| Compound | Symmetry | System | Method | Remark | Result |
|---|---|---|---|---|---|
| C | Fd-3m | W on C's site, neutral, 2 unpaired electrons | r2SCAN + T-matrix and Boltzmann transport | this method missed its lab check; leaves out scattering by the defect's spin or reorientation | number density of defects degrading the 300 K lattice thermal conductivity by 10% 1.2e+18 cm⁻³; number density of defects degrading the 300 K lattice thermal conductivity by 50% 1.5e+19 cm⁻³ |
| a-InGaZnO (In:Ga:Zn = 3:1:2) | - | O atom (bonded to 2 In and 1 Ga; 2.95 Å from the defect) at an O vacancy holding one H (charge -1; as H on metal; the missing O was bonded to 4 In; nearest metals In at 1.9 Å, In at 2.0 Å, In at 2.3 Å, In at 2.3 Å and Ga at 3.5 Å) | r²SCAN | not checked against measurements; a learned potential made the glass; metals trap two of the electrons, and in HSE06 such forms are almost never as stable as charge +1; without the cell's charged background, about 0.2 eV higher per unit of positive charge; with the core hole its sign may differ | initial-state O 1s core-level shift (CLS) from the mean O binding energy in the defect-free film -0.58 eV; initial-state O 1s core-level binding energy shift relative to the same atom in the defect-free structure -0.20 eV |
| gas-phase reaction SiCl(CH3)3 + Si(NH2)4 → Si(CH3)3(NH2) + SiCl(NH2)3 | - | second reactant: a molecular model of an amino group; surface modeled: silicon nitride | ωB97M-V//ωB97X-D3(BJ) | - | Eckart tunneling correction factor for the highest transition state at 100 °C 1; Eckart tunneling correction factor for the highest transition state at 200 °C 1; Eckart tunneling correction factor for the highest transition state at 300 °C 1; Eckart tunneling correction factor for the highest transition state at 400 °C 1 |
| PtI adsorbate on PtSi(011) with Si termination, indexed with axes b < a < c | - | - | optB88-vdW//rev-vdW-DF2 | the same calculation in rev-vdW-DF2 missed its lab check | formation energy relative to Pt(s), HI(g) and H2(g) -1.30 eV |
| V_OH defect (one H inside an O vacancy) in amorphous InGaZnO4 | - | site-averaged, N = 4, first shell 3 In + 1 Ga, E_C − E_F = 0, w.r.t. ½O2 and ½H2 | HSE | a learned potential made the glass; not checked against measurements; some of its traps are shallow in r2SCAN, and may ionise in a larger cell | formation energy in charge state -1 5.18 eV |
| zinc-blende GaAs | F-43m | Gd on Ga's site | r²SCAN | this charge state isn't settled | nearest-neighbour Gd–As distance, charge state 0 2.66 angstrom; off-center displacement of Gd (charge state 0) 1.21 angstrom |
| two-atom system of uncharged Mn and Hg in free space | - | head-on impact, CM-frame energies, lowest electronic state obtained | scalar-relativistic ωB97M-V | not checked against measurements | apsis of the collision at 1000 eV 0.653 angstrom; apsis of the collision at 3000 eV 0.4726 angstrom |
| Si(110) surface with its remaining dangling bonds terminated by H | - | reaction Si3H8(g) → SiH(SiH3)2* + H* (dissociative adsorption) at two top atoms that surface each other across a trough (bare Si and bare Si), 1.25 nm² supercell | r2SCAN+rVV10 | this method missed its lab check on barriers; the saddle may be that of another motion | energy barrier measured from the adsorbed state 0.02 eV; ΔE‡ measured from the infinitely separated reactants -0.32 eV; reverse barrier 2.26 eV; maximum uphill energy along the reaction pathway, from any state to any later one 0.02 eV |
| Al2Y | Fd-3m | Al vacancy | r²SCAN | this method missed its lab check on diffusion in compounds | E_mig 0.94 eV; Q (formation plus migration), stoichiometric crystal at 300 °C 2.68 eV |
| disilicon dinitride oxide | Cmc2_1 | silicon vacancy, charge -1, spin 1/2, about C1 symmetry, nucleus: Si with 1 O at 1.63 Å and 3 N at 1.72 to 1.73 Å, 3.7 Å from the atom with the most spin | r2SCAN on HSE06 geometries | this charge is never the stable one | atomic spin population (Voronoi partitioning) 0.001 electrons |
| Ni2Al3 | P-3m1 | nickel atoms randomly occupying aluminum lattice sites, 10% of Al sites, equivalent to 6.0 per 100 total lattice sites, no thermal vibrations, isotropic average | LDA + Kubo-Greenwood on PBEsol geometries | not checked against measurements | ρ_res 51.6 μΩ cm; concentration-normalised residual resistivity of the defects 8.6 μΩ cm per % of sites |
| gas-phase dissociative electron attachment e⁻ + SbH2Et → SbH2 + C2H5⁻ | - | - | CCSD(T)//ωB97X-D3(BJ) | not checked against measurements | 0 K thermochemical limit for the reaction 2.47 eV |
| rutile TiO2 with 4 Si for Ti in 8 formula units | - | one quasi-random cell, stress-free, space group Cm, the ideal rutile cell's axes a ≤ b, single domain at 0 K and fixed strain | r2SCAN+rVV10 with PBEsol's Born charges and ε∞ | this method missed its lab check; the cell is polar, so this may be a frozen ferroelectric's response; undoped rutile TiO2 comes out much too soft | minimum principal static relative permittivity 28.9; intermediate principal static dielectric constant 31.1; highest principal value of the static permittivity tensor 42.4 |
| freestanding anatase (I41/amd) TiO2 (101) slab with 4 cation layers | - | 2×1 cell, with 1 × (O replaced by 2 F) on each face per 39 Å² cell | r2SCAN+rVV10 | not checked against measurements | out-of-plane distance between metal-ion layers 1 and 2, numbered from each free surface and averaged over the two 3.522 angstrom; out-of-plane distance between metal-ion layers 2 and 3, numbered from each free surface and averaged over the two 3.508 angstrom |
| zinc oxide | - | vacancy-tin pair (V_Zn–Sn_Zn), charge +1, spin 1/2, about C1 symmetry, nucleus: Sn with 5 O at 1.92 to 2.28 Å, part of the defect, 4.41 Å from the atom with the most spin | PBEsol on HSE06 geometries | - | atomic spin population (Voronoi partitioning) 0.000 electrons |
| quartz (silica) | P3_221 | oxygen divacancy (V_O–V_O), charge -1, spin 1/2, about C2 symmetry, nucleus: Si with 3 O at 1.66 to 1.68 Å and 1 Si at 2.53 Å, 2.53 Å from the atom with the most spin, mean of 2 alike | HSE | the isotropic part lacks core polarization | isotropic ²⁹Si hyperfine parameter A_iso -533 MHz; ²⁹Si anisotropic hyperfine parameter b (with A∥ = a + 2b) -19.2 MHz |